Calculated properties

Calculations on CH3OH(ads) → CH3O(ads) + H(ads) on Ir(111) with 1.9 nm⁻² of preadsorbed hexafluoroacetylacetonate (1.61 nm² cell, hfac: hexafluoroacetylacetonate) with optB88-vdW//rev-vdW-DF2 (remark: the same calculation in rev-vdW-DF2 missed its lab check on clean surfaces' barriers; the barrier may be too high, as the path starts above the reactants' lowest state) yield an activation barrier relative to the adsorbed reactant of 1.10 eV and a reverse reaction barrier with respect to separately adsorbed products of 0.74 eV.
With LAK on r2SCAN geometries, we obtain for a Ga atom (bonded to 4 O; 3.42 Å from the defect) at an O vacancy holding two H (charge +2; as one H on metal and a hydroxyl; the missing O was bonded to 4 Zn; nearest metals Zn at 1.8 Å, Zn at 1.9 Å, Zn at 2.1 Å, Zn at 2.4 Å and Zn at 3.4 Å) in a-GaZnO (Ga:Zn = 1:2) (remark: such values missed their lab check; a learned potential made the glass; the sign means little, as η is near 1) a C_Q (e²qQ/h) of ⁷¹Ga of -11.5 MHz.
Calculations on the removal of one surface atom as H2O(g) on initially clean amorphous Al2O3 after adsorption of 7.2 HCl/nm² (cell area 1.11 nm²) with r2SCAN+rVV10 (remark: not checked against measurements; a rebuilt layer, which a real surface needn't reach; an upper bound; one patch of a glass that a learned potential made) yield an energy cost of removal at the easiest site found, with any ligands abstracted from the surface of 1.27 eV.
Calculations on Ni on Ga's site in zinc-blende GaP in F-43m (net spin 2 μB at charge -1 and 1 μB at charge -2) with DD-r2SCAN (remark: such values missed their lab check) yield a vertical PL energy, conduction band electron captured by the defect at q = -1 of 0.48 eV, a vertical excitation energy from the defect level to the CBM, initial charge state -2 of 0.82 eV, a vertical transition energy for radiative hole capture, initial charge state -2 of 1.53 eV and an E_abs for hole photoemission to the valence band from q = -1 (vertical) of 1.88 eV.
Calculations on F bound to the V vacancy in VC (vanadium carbide) in Fm-3m, no. 225 (F adjacent to 5 V and 10 C, with off-site displacement of host C) with PBEsol on rescaled r2SCAN geometries (remark: not checked against measurements; run without spin, though r2SCAN would give the crystal moments; the lone vacancy reconstructs, with host C displaced off the lattice sites) yield an Eb of interstitial F to the vacancy (no ZPE, Eb > 0 for attraction) of 3.29 eV and a vacancy trap binding energy for the fluorine interstitial (attraction positive, r2SCAN ZPVE included) of 3.29 eV.
With r2SCAN+rVV10 with HSE06 band edges, we obtain for the point defect Sn_Se in rocksalt lead selenide in Fm-3m, no. 225 (remark: a further charge may be stable; a charge may not be stable; this method missed its lab check) a most positive stable charge of 4 e.
Calculations on an O_N-Zr_Al pair in AlN (aluminum nitride) (ground-state structure at each charge state q) with r²SCAN (remark: the spin is unsure; not checked against measurements) yield an acceptor ionization energy (0/-) of 4.18 eV, a pressure derivative of the (0/-1) level position above the valence-band maximum of 27 meV/GPa and a pressure dependence of the (0/-1) level depth below EC, d(EC − ET)/dP of 15 meV/GPa.
Calculations on the reaction Ti(C6H6)2* → Ti(cyclo[CCHCHCHCHCH])(C6H6)* + H* on Si-terminated C54-TiSi2(111) precovered with 8.8 Cl per nm² (A = 1.82 nm²) with harmonic transition-state theory on RPBE//rev-vdW-DF2 (remark: the layer has a lower arrangement that the search missed; the barrier may be far too high, as the path may not begin at the reactant's lowest pose; the surface itself rearranges; the layer rearranges into a higher form than its reference, and a lower one may exist; may include a further rebuilding of the surface; any barrier to entering the layer is left out; only an estimate, as no saddle converged; may be too fast, as any rise to the separated fragments isn't counted) yield a log10 of the probability of reaction per impinging gas molecule at 300 °C, provided the layer does not block it of -20.0.
Calculations on an In atom (bonded to 6 O; 3.07 Å from the defect) at interstitial H (charge +1; as a hydroxyl; nearest metals In at 2.5 Å, In at 2.7 Å, In at 2.9 Å, In at 3.0 Å and In at 3.1 Å) in a-InGaO (In:Ga = 3:1) with r²SCAN (remark: such values missed their lab check, which had only other elements; a learned potential made the glass) yield a ¹¹⁵In quadrupolar coupling constant C_Q of 135 MHz and a quadrupole asymmetry parameter η of 0.56.
With LAK ΔSCF on r2SCAN geometries, we obtain for a Zn atom (neighbours O at 1.82, 1.88 and 1.94 Å; nearest metal Ga at 2.72 Å; 3.38 Å from the defect) at an O vacancy (charge +2; the missing O was bonded to 1 In, 1 Ga and 2 Zn; nearest metals Ga at 2.5 Å, In at 2.6 Å, Zn at 2.6 Å, Zn at 3.4 Å and Ga at 3.5 Å) in a-InGaZnO (In:Ga:Zn = 1:2:1) (remark: not checked against measurements; a learned potential made the glass; without the cell's charged background, about 0.2 eV higher per unit of positive charge) a Zn 2p core-level binding energy shift relative to the Zn average in the defect-free film of 1.10 eV.
With r2SCAN with semicore states, we obtain for an O atom (bonded to 3 In at 2.04 to 2.10 Å) in amorphous In-Ga-Zn oxide (In:Ga:Zn = 3:1:1) (defect-free, quenched sample 6) (remark: such values missed their lab check; a learned potential made the glass) a ¹⁷O quadrupole coupling constant (C_Q) of 5.45 MHz.
Calculations on a C atom (bonded to 3 H and Si; one of 3 alike) of intact adsorbed SiMe3Cl on hydroxylated m-HfO2(-111) with 2.3 terminal OH, 2.3 bridging OH and 2.3 H2O per nm² (θ = 0.76 nm⁻²) with r2SCAN+rVV10 yield a C–H bond length of 1.09 angstrom, a C–Si bond length of 1.85 angstrom and a z − z(top heavy atom of the adsorbate-free surface) of 3.1 angstrom.
Calculations on Hf in place of one Sc atom in the top plane of the Sc-terminated ScSi(010) surface (axes c < a < b) with rev-vdW-DF2 (remark: this method missed its lab check on pure metals; run without spin, though it may be magnetic; reference state: run without spin, though it may be magnetic) yield a segregation energy E_seg with respect to the same type of site at a depth of 4.8 Å (negative if this site is favoured) of 0.73 eV.
With binary-encounter-Bethe (BEB) theory on G0W0 levels//ωB97X-D3(BJ), we obtain for gaseous MoMeCl5 (name: pentachloro(methyl)molybdenum) (remark: not checked against measurements) a Maxwellian-averaged ionization rate coefficient at an electron temperature of 2 eV of 5.7e-16 m³/s, a Maxwellian-averaged ionization rate coefficient at an electron temperature of 3 eV of 5.2e-15 m³/s, a Maxwellian-averaged ionization rate coefficient at an electron temperature of 5 eV of 3.6e-14 m³/s and a Maxwellian-averaged ionization rate coefficient at an electron temperature of 10 eV of 1.9e-13 m³/s.
With HSE06 on r2SCAN geometries, we obtain for heavily Se-doped In2O3 (Ia-3) with 3.12% substitution on the In sublattice (9.5×10²⁰ cm⁻³) (neutral dopant in a periodic supercell, site coordinated by 6 O, undoped r2SCAN lattice parameters, site symmetry 1, without SOC) (remark: not checked against measurements; another form is close in energy, and other methods may prefer it) a change in energy with doping of the lowest level arising from valence band edge splitting of -0.301 eV, a spectral weight w of the lowest-lying state split from the VB edge of 12 %, an energy shift upon doping of the second-lowest component of the split valence band maximum of -0.129 eV, a spectral weight w of the second-lowest-lying state split from the VB edge of 20 %, a doping shift of the third-lowest level of the split valence-band edge of 0.057 eV and a share of spectral weight in the third-lowest sublevel of the split VBM of 52 %.
With transition-state theory on PBEsol, we obtain for Cl₁ on the siloxane-bridged α-quartz SiO2(0001) surface (remark: the same calculation in r2SCAN+rVV10 missed its lab check on barriers; the prefactor is assumed, and may be tenfold off; only a scale, as the barrier is under 3 kT) a Γ_hop per path in the second easiest direction at 250 °C of 7.8e+11 s⁻¹ and a Γ_hop per path in the second easiest direction at 400 °C of 1.8e+12 s⁻¹.
As measured, SiC (4H, P63mc) has a defect level below the conduction band of 1.45 eV (for W, deep donor (+/0), approximate optical photoionization threshold, photo-induced absorption threshold). Calculations on the point defect W_Si in β-silicon carbide (net magnetization 1 μB (q = +1), 2 μB (q = 0)) with DD-r2SCAN yield a (+/0) defect level above the top of the valence band of 1.82 eV and a donor ionization energy (+/0) of 0.78 eV.
Calculations on an ordinary Si-O bond near the interface of SiO2 with Si(001) (0.7 Å into the amorphous SiO2 from interface 1, total charge 0, reaction: among the atoms of Si-O + HF, a step that breaks F-H and forms Si-F and O-H) with HSE (remark: one path at one site in one model; a more direct path may be much lower; not checked against measurements) yield an ETS − EFS of 0.40 eV.
With r²SCAN, we obtain for interstitial W (W_i) diffusion in tetragonal germanium dioxide (path: the lowest for long-range travel along one line, charge +3) (remark: not checked against measurements) a migration energy ΔEm of 2.46 eV.
Calculations on the 13 non-hydroxyl O atoms (those within 4 Å of the defect) at interstitial H (charge -1; as a hydroxyl; nearest metals In at 2.4 Å, Ga at 2.6 Å, In at 2.8 Å, Ga at 3.1 Å and Ga at 3.3 Å) in a-InGaO (In:Ga = 1:1) with r²SCAN (remark: not checked against measurements; a learned potential made the glass; metals trap two of the electrons, and in HSE06 such forms are almost never as stable as charge +1; without the cell's charged background, about 0.2 eV higher per unit of positive charge) yield an average initial-state O 1s core-level binding energy shift relative to the same atoms in the defect-free structure of -0.07 eV.
With r²SCAN, we obtain for Zn-doped GaSb (F-43m, 5.5×10²⁰ cm⁻³, 3.12% of Ga sites substituted) (periodic dopant array, charge state q = 0, cell fixed to the undoped r2SCAN+rVV10 lattice, no SOC) (remark: not checked against measurements) a p/NA of 1.
Calculations on the ligand transfer F* + SiCl4 → Cl* + SiFCl3, which hands Cl to the added Zn atom (originally bonded to 5 F) on ZnF2(110) with one added ZnF2 unit (cell area 1.65 nm²) with r2SCAN+rVV10 (remark: this method missed its lab check on barriers; a barrierless path may exist; the product has a lower form) yield an effective activation energy Ea,eff (largest uphill climb from any state to a later one, desorption included) of 0.87 eV.
Calculations on polar orthorhombic (Pca21) HfO2 with Gd on 6.25% of the cation sites and compensating vacancies on 1.56% of the O sites ((111) film at +3% biaxial strain, one quasi-random Hf30Gd2O63 cell, lowest unconstrained path found for polarization reversal in 32 formula units) with r²SCAN (remark: not checked against measurements) yield a barrier height for polarization switching of 21.2 meV per formula unit.
Calculations on Hf on Si's site near the interface of monoclinic HfO2(001) on amorphous SiO2 (1.6 Å into the amorphous SiO2 from interface 2, at a site bonded to 4 O, Fermi level at the VBM of monoclinic HfO2, against hcp Hf and Si) with HISS (remark: one site in one model; includes a wider rearrangement of the stack; its depth differs with its charge; a hybrid's energy for a metal is a doubtful reference; not checked against measurements) yield a defect formation energy E_f for q = +1 of -0.04 eV.
Calculations on atomic O adsorbed on Ru(0001) precovered with 3.1 Me-amd per nm² (1.59 nm² cell, Me-amd: N,N'-dimethylacetamidinate) with rev-vdW-DF2 yield a q_ads (Bader) of -0.90 e, a work function shift upon adsorption of 0.03 eV and a highest unscaled harmonic adsorbate frequency ω_max of 451 cm-1.
With ωB97M-V//ωB97X-D3(BJ), we obtain for the vapor-phase conversion of Ta(C2H5)(CH3)3Cl and Zn(C2H5)2 into Ta(C2H5)2(CH3)3 and Zn(C2H5)Cl by exchange of ligands an Eckart tunnelling factor κ at 100 °C for the highest TS of 1, an Eckart tunnelling factor κ at 200 °C for the highest TS of 1, an Eckart tunnelling factor κ at 300 °C for the highest TS of 1 and an Eckart tunnelling factor κ at 400 °C for the highest TS of 1.
With rev-vdW-DF2, we obtain for an ordered monolayer of the thiol C12H10S (R-SH → RS* + H*, R = biphenyl-4-yl, H* on a surface anion) on clean GaN(10-10) surface (4.06 × 10¹⁴ molecules/cm², 2 per cell) (remark: not checked against measurements) an average reaction energy per adsorbate (uncoated surface and gas as reference, negative = favourable) of -3.34 eV and a grafting energy per unit area from the vapour onto the ungrafted surface (negative = favourable) of -13.6 eV/nm².
With optB86b-vdW on r2SCAN geometries, we obtain for the point defect K_Ta in tantalum nitride (Ta4N5) in I4/m, no. 87 (remark: not checked against measurements) a solution energy of K relative to bulk K and bulk Ta of 5.21 eV.
With B3LYP-D4/C-PCM, we obtain for the first intermediate formed when aqueous H3PO4 cleaves the Si-N bond of the silicon nitride model cluster SiF3-NHSi(NH2)3 (3 further explicit waters, etchant at 1 mol/L, associative path; at this point: adduct) a Si-N bond distance (bond to the leaving group) of 1.737 angstrom, a d(Si–O) of the new bond of 1.750 angstrom and an angle between the newly formed bond and the leaving-group bond of 87 °.
With r2SCAN + T-matrix, we obtain for the point defect Sn_Al in cubic aluminum phosphide (charge state +1) (remark: not checked against measurements; the defect's scattering is probably a little low; a charged defect's resonance can depend on the cell's size) a lowest frequency of resonant phonon scattering, identified from phase shifts, sharp or broad of 2.7 THz.
Calculations on Si–O bond cleavage in Si(OH)2F-OSiH3 (a cluster model of SiO2) by H3PO4 in aqueous solution (6 additional explicit water molecules, 1 M etchant, associative mechanism) with LC-ωPBE-D3(BJ)/SMD//B3LYP-D4 (remark: this method missed its lab check) yield a G_rel of the product complex (25 °C, reference: infinitely separated reactants) of 31.8 kJ/mol.
With r2SCAN+rVV10 on rescaled PBEsol geometries, we obtain for the solute Al on the (111) surface of Co in Fm-3m (unreconstructed, with the B step (close-packed, with a triangular microfacet), on the vicinal (332) surface with terraces 11.3 Å wide, one Al per 7.3 Å of step, with Al as an adatom on the terrace, in an fcc hollow) an Al magnetic moment of 0.0 μ_B.